Computed values

r2SCAN meta-GGA run on AsBNi3 (space group C2/m, no. 12) finished: main component V_zz of the EFG tensor at B = 0.32 ×10²¹ V/m², EFG asymmetry parameter η at the B site = 0.31, absolute value of eQV_zz/h at the boron nucleus = 0.317 MHz, highest-frequency B NQR line = 0.161 MHz, main component V_zz of the EFG tensor at As = -10.9 ×10²¹ V/m², EFG asymmetry parameter η at the As site = 0.03
r2SCAN meta-GGA run on Ga8Pd2Rh (space group C2/m, no. 12) finished: average atomic basin volume of rhodium from Bader analysis = 19.2 Å³, average atomic basin volume of palladium from Bader analysis = 18.6 Å³, average atomic basin volume of gallium from Bader analysis = 15.3 Å³
r2SCAN meta-GGA run on Ni5Zn4 (space group I4/mmm) finished: C11 = 275 GPa, C12 = 69.9 GPa, C13 = 133 GPa, C33 = 225 GPa, C44 = 102 GPa, C66 = 27.0 GPa
r²SCAN+rVV10 shifted to the HSE06 gap run on C10H8CoN2O6V2 (space group P-1, no. 2) finished: absorption threshold for vertical transitions at α = 1 μm⁻¹ = 3.22 eV, computed E_onset − E_g = 0.02 eV, absorption threshold for vertical transitions at α = 10 μm⁻¹ = 3.87 eV, coefficient of direct absorption for 589 nm light = 0.00 per μm, η_max of an ideal 0.5 μm thick solar cell (direct transitions only) = 2.7 %
r2SCAN meta-GGA run on Ca3Si4Zn4 (space group Immm, no. 71) finished: ⟨ε_2^inter⟩ (800–2500 nm) = 14
r²SCAN+rVV10 run on Al2K2S10Si3 (space group Fdd2, no. 43) finished: average Bader charge of K = 0.87 e, average Bader charge of Al = 2.34 e, average Bader charge of Si = 2.70 e, average Bader charge of S = -1.45 e
r²SCAN+U run on CaLaCrVO6 (space group Pc) finished: electron band mass = 6.50 m0
r²SCAN+rVV10 run on C14H20CoN8O8 (space group P-1) finished: energy above the convex hull = 244 meV per atom, energy of cohesion = 4.68 eV/atom, volumetric mass density = 1.75 g/cm^3
r²SCAN+rVV10 run on Bi3Pt4SnSr2 (space group P-4m2, no. 115) finished: CIE 1976 lightness = 78, CIELAB a* = 0.00, CIE 1976 b* coordinate = 13, CIE 1976 a,b chroma = 13
r²SCAN+rVV10 run on Tl2ReO2F4 (space group C2/m) finished: density of states effective mass for electrons = 19 m0, effective density of states in the conduction band at 300 K = 2.1e+21 cm^-3, energy offset of the next same-spin conduction band = 0.14 eV, hole eff. mass = 30 m0, density-of-states mass m_d* for holes = 14 m0, VB effective density of states at 300 K = 1.3e+21 cm^-3
r2SCAN meta-GGA run on BLuPt2 (space group P6_222, no. 180) finished: modulus of rigidity = 56.8 GPa, Young's modulus (Y) = 154 GPa, transverse contraction ratio = 0.36, volumetric mass density = 15.2 g/cm^3, bulk modulus B = 182 GPa, universal anisotropy factor A_U = 0.08
r²SCAN+U run on B2NiO6Si (space group R-3, no. 148) finished: computed derivative of the smallest direct gap with respect to ln V = -5.10 eV, log-log slope of magnetic moment versus volume = -0.03, bulk modulus B = 197 GPa
r2SCAN meta-GGA run on CoGeTi (space group P-62m, no. 189) finished: main component V_zz of the EFG tensor at Ti = 1.18 ×10²¹ V/m², EFG asymmetry parameter η at the Ti site = 0.58, absolute value of eQV_zz/h at the titanium nucleus = 7.04 MHz, highest-frequency Ti NQR line = 1.45 MHz, main component V_zz of the EFG tensor at Ge = 5.81 ×10²¹ V/m², EFG asymmetry parameter η at the Ge site = 0.64
r2SCAN meta-GGA run on K2Pt(CN)4Br2 (space group P21/c) finished: E_form = -0.28 eV/atom
r²SCAN+U run on Cl6KPuSn (space group P4_2nm, no. 102) finished: average atomic basin volume of potassium from Bader analysis = 21.2 Å³, average atomic basin volume of plutonium from Bader analysis = 20.9 Å³, average atomic basin volume of tin from Bader analysis = 23.1 Å³, average atomic basin volume of chlorine from Bader analysis = 36.2 Å³
r2SCAN meta-GGA run on TiCrB2 (space group Amm2) finished: DOS at the Fermi level = 0.17 per eV per atom